Simulation summary

compound	symmetry	case	theory	remark	result
BaGdCuSe3	Cmcm	-	r²SCAN+rVV10	-	rms displacement at 298 K (Cu, a) 0.130 Å; rms displacement at 298 K (Cu, b) 0.120 Å; rms displacement at 298 K (Cu, c) 0.115 Å; rms displacement at 298 K (Se, a) 0.089 Å; rms displacement at 298 K (Se, b) 0.095 Å; rms displacement at 298 K (Se, c) 0.096 Å
Cs<sub>2</sub>CoSiO<sub>4</sub>	Cmc2<sub>1</sub>	-	r²SCAN+U	-	rms displacement at 298 K (Cs, a) 0.119 Å; rms displacement at 298 K (Cs, b) 0.144 Å; rms displacement at 298 K (Cs, c) 0.135 Å; rms displacement at 298 K (Co, a) 0.098 Å; rms displacement at 298 K (Co, b) 0.122 Å; rms displacement at 298 K (Co, c) 0.106 Å
La<sub>3</sub>BiO<sub>7</sub>	Cmcm	-	r²SCAN	-	electronic permittivity 4.59; ionic permittivity 17.3; refractive index 2.14; birefringence 0.024; reflectance below the gap 0.132; electronic polarisability 22.9 Å³ per formula unit
Se<sub>2</sub>F	P1	-	r²SCAN	signs depend on the cell's orientation	second-harmonic coefficient (d33) -40.3 pm/V; second-harmonic coefficient (d31) 37.9 pm/V; second-harmonic coefficient (d11) -35.2 pm/V; second-harmonic coefficient (d16) 20.1 pm/V; second-harmonic coefficient (d32) -14.5 pm/V; second-harmonic coefficient (d13) -9.81 pm/V
Se3S2	Cc	-	r²SCAN	-	powder d 16.8 pm/V; largest d with pump and harmonic polarised alike 36.0 pm/V; Miller ratio 0.208 pm/V
ordered ZnTe<sub>0.2</sub>Se<sub>0.8</sub>	I-4m2	-	r²SCAN	signs depend on the cell's orientation	ions' part of the Pockels coefficient (r51) 0.18 pm/V; ions' part of the Pockels coefficient (r13) 0.15 pm/V
Ba5P2OS	Cmc21	-	HSE06	-	electronic permittivity 6.24; refractive index 2.50; birefringence 0.065; reflectance below the gap 0.183; electronic polarisability 42.7 Å³ per formula unit
KCuThS<sub>3</sub>	Cmcm	-	r²SCAN	-	electronic permittivity 5.15; ionic permittivity 6.34; refractive index 2.27; birefringence 0.483; reflectance below the gap 0.151; electronic polarisability 20.9 Å³ per formula unit
skutterudite CeOs<sub>4</sub>P<sub>12</sub>	-	-	r²SCAN	without LO-TO splitting	highest zone-center phonon 452 cm-1
ZnSnAsP	I2<sub>1</sub>2<sub>1</sub>2<sub>1</sub>	-	r²SCAN	-	powder d 117 pm/V; largest d with pump and harmonic polarised alike 160 pm/V; Miller ratio 0.090 pm/V
VO2	C2/m	-	r²SCAN+U	-	calculated least direct gap 1.08 eV
CdSiSb<sub>2</sub>	I-42d	hole carriers	HSE06 + spin-orbit coupling	-	Seebeck coefficient at 300 K (doping 1e+18 per cm³) 324 μV/K; Seebeck coefficient at 300 K (doping 1e+19 per cm³) 162 μV/K; Seebeck coefficient at 300 K (doping 1e+20 per cm³) 75 μV/K
SiTe<sub>2</sub>	I-42d	CB electrons	r²SCAN + spin-orbit coupling	The undoped crystal's own electrons and holes change the coefficient by 10 μV/K or more up to 10¹⁸ per cm³ at 900 K, and the second set's often at heavier doping and lower temperature too. Those values hang on the gap, and on giving electrons and holes the same relaxation time. r2SCAN usually makes a gap too narrow. HSE06 gives these bands a gap of 1.35 eV	highest power factor over relaxation time (300 K) 5.8 ×10¹⁰ W/(m K² s); highest power factor over relaxation time (600 K) 16 ×10¹⁰ W/(m K² s); highest power factor over relaxation time (900 K) 27 ×10¹⁰ W/(m K² s)
Pb2MgWO6	Pnma	-	r²SCAN	-	rms displacement along one axis at 0 K (Pb) 0.037 Å; rms displacement along one axis at 0 K (Mg) 0.051 Å; rms displacement along one axis at 0 K (W) 0.028 Å; rms displacement along one axis at 0 K (O) 0.060 Å
CuAu-ordered GaAs<sub>0.5</sub>P<sub>0.5</sub>	P-4m2	-	r²SCAN	-	rms displacement along one axis at 0 K (Ga) 0.042 Å; rms displacement along one axis at 0 K (As) 0.039 Å; rms displacement along one axis at 0 K (P) 0.047 Å
cubic BaPtAs	-	-	HSE06 + spin-orbit coupling	-	undoped Seebeck coefficient (300 K) 21 μV/K; undoped Seebeck coefficient (600 K) 13 μV/K; undoped Seebeck coefficient (900 K) -4 μV/K
quadruple perovskite GdCu<sub>3</sub>Fe<sub>4</sub>O<sub>12</sub>	-	-	r²SCAN+U	-	mean on site force constant (Gd) 129 N/m; mean on site force constant (Cu) 359 N/m; mean on site force constant (Fe) 238 N/m; mean on site force constant (O) 204 N/m
protoenstatite (MgSiO<sub>3</sub>)	-	at 300 K	r²SCAN	-	cubic forces at classical thermal displacements percent of harmonic 13; four phonon percent of heat carrying phonons scattering 9; tunnelling percent of conductivity 16
InGeSe3	P-31m	-	r²SCAN+rVV10	without LO-TO splitting	highest zone-center phonon 324 cm-1
half-Heusler TiNiSn	F-43m	-	r²SCAN	-	static dielectric constant 28.5
AgBO2	C2/c	electrons	r²SCAN + spin-orbit coupling	-	Seebeck coefficient at 300 K (doping 1e+18 per cm³) -471 μV/K; Seebeck coefficient at 300 K (doping 1e+19 per cm³) -276 μV/K; Seebeck coefficient at 300 K (doping 1e+20 per cm³) -109 μV/K; Seebeck coefficient at 300 K (doping 1e+21 per cm³) -28 μV/K
hexagonal TlNiF<sub>3</sub>	P6<sub>3</sub>/mmc	-	r²SCAN+U	without LO-TO splitting	highest zone-center phonon 508 cm-1
rhombohedral SbI<sub>3</sub>	-	-	r²SCAN+rVV10	-	mean phonon frequency (Sb) 97 cm-1; mean phonon frequency (I) 71 cm-1
TlLuS<sub>2</sub>	R-3m	-	HSE06 + spin-orbit coupling	-	undoped Seebeck coefficient (900 K) 284 μV/K